r2SCAN run on CoMnNi6 (P4/mmm, No. 123) finished: N(E) within ~0.4 eV of EF = 0.845 states/eV per atom, spin polarization near the Fermi level = -63.45 %, maximum local spin moment = 3.625 Bohr magnetons
PBEsol run on As2Fe2LiZn (Pmma, No. 51) finished: N(E) within ~0.4 eV of EF = 0.593 states/eV per atom
PBEsol run on Tl2Al2P2SbAs (Pm) finished: N(E) within ~0.4 eV of EF = 0.146 states/eV per atom, TlAlPAs–TlAlPSb mixing energy (P3m1 endmembers as reference) = 7.035 meV/atom
PBEsol run on LaNdTe6, freestanding sheet finished: N(E) within ~0.4 eV of EF = 0.939 states/eV per atom, spin polarization near the Fermi level = 61.71 %, maximum local spin moment = 3.147 Bohr magnetons
PBE run on Al10MoW (P312, No. 149), zinc at the aluminum position (site 3 of 5), 1/30 substitution finished: N(E) within ~0.4 eV of EF = 0.204 states/eV per atom
r2SCAN run on Pt8GeSi7 (Pm) finished: N(E) within ~0.4 eV of EF = 0.232 states/eV per atom
PBEsol run on Au2Ca2Pb (P4/mbm, No. 127) finished: N(E) within ~0.4 eV of EF = 0.456 states/eV per atom
LDA run on C5Nb2Ta3 (R-3m, No. 166) finished: N(E) within ~0.4 eV of EF = 0.333 states/eV per atom
SCAN run on Bi2V3 (R-3m, No. 166) finished: N(E) within ~0.4 eV of EF = 0.824 states/eV per atom
WC+SOC run on C54 Si2Ti, gallium at the silicon position, Ga doping level: 25% finished: N(E) within ~0.4 eV of EF = 0.519 states/eV per atom
PBEsol run on CGe7 (P-3m1, No. 164), boron at the carbon position, B doping level: 16.7% finished: N(E) within ~0.4 eV of EF = 0.116 states/eV per atom
LDA run on NbS4Ta (P-3m1, No. 164), bromine at the sulfur position (site 1 of 4), Br doping level: 12.5% finished: N(E) within ~0.4 eV of EF = 0.499 states/eV per atom
LDA run on SiSn (Cm, No. 8) finished: N(E) within ~0.4 eV of EF = 0.115 states/eV per atom
PBEsol run on Al2CuNi (P4/mmm, No. 123), silver at the copper position, Ag doping level: 25% finished: N(E) within ~0.4 eV of EF = 0.246 states/eV per atom
PBEsol run on AlCZr2 MAX phase, phosphorus at the carbon position, 1/8 substitution finished: N(E) within ~0.4 eV of EF = 0.420 states/eV per atom
WC run on Si8TaW3 (C2/m, No. 12), neutral hydrogen in an interstitial position, 36-atom simulation cell finished: N(E) within ~0.4 eV of EF = 0.187 states/eV per atom
LDA run on SiTi (Cmmm, No. 65), neutral nitrogen in an interstitial position, 32-atom simulation cell finished: N(E) within ~0.4 eV of EF = 0.598 states/eV per atom
r2SCAN run on GaInSb2 (Cm, No. 8), neutral antimony antisite on the indium site, 36-atom simulation cell finished: N(E) within ~0.4 eV of EF = 0.371 states/eV per atom
revPBE run on C2HfZr (R-3m, No. 166), fluorine at the carbon position, F doping level: 12.5% finished: N(E) within ~0.4 eV of EF = 0.247 states/eV per atom
PBEsol run on cubic CrN, neutral nitrogen vacancy defect, 32-atom simulation cell (remark: not the ground state; doubtful: the cells may be in different spin or electronic states, so their differences needn't come from the stated change) finished: N(E) within ~0.4 eV of EF = 0.571 states/eV per atom, spin polarization near the Fermi level = 18.87 %, total spin magnetic moment of the cell = 13.34 Bohr magnetons, maximum local spin moment = 2.405 Bohr magnetons
r2SCAN+rVV10 run on GaPd2 (Pnma, No. 62) finished: N(E) within ~0.4 eV of EF = 0.361 states/eV per atom
PBEsol run on As2FeMo (Pmn21, No. 31), tungsten at the molybdenum position, W doping level: 25% finished: N(E) within ~0.4 eV of EF = 0.715 states/eV per atom, spin polarization near the Fermi level = -45.15 %, total spin magnetic moment of the cell = 8.024 Bohr magnetons, maximum local spin moment = 1.947 Bohr magnetons
PBEsol run on CaMn2Te3 (P-3m1, No. 164), neutral calcium vacancy defect, 24-atom simulation cell (remark: not the ground state) finished: N(E) within ~0.4 eV of EF = 0.467 states/eV per atom, spin polarization near the Fermi level = 27.44 %, total spin magnetic moment of the cell = 37.1 Bohr magnetons, maximum local spin moment = 4.218 Bohr magnetons
MS2 run on hcp Ir (P63/mmc), neutral Ir interstitial, 36-atom cell finished: N(E) within ~0.4 eV of EF = 1.088 states/eV per atom